La4Mn3FeSi4 (Pmm2), +1.5% biaxial strain parallel to (001)
functional: LAK
density of states within about 0.4 eV of the Fermi level: 0.797 states/eV per atom
spin polarisation near the Fermi level: -34.59 %
largest spin moment on one atom: 3.190 μB